Computed values

CaB2C6 in Amm2, No. 38 / r2SCAN+rVV10 / enthalpy of formation -0.19 eV per atom
TaNbCo in Fmmm, No. 69 / DFT-r2SCAN / enthalpy of formation -0.14 eV per atom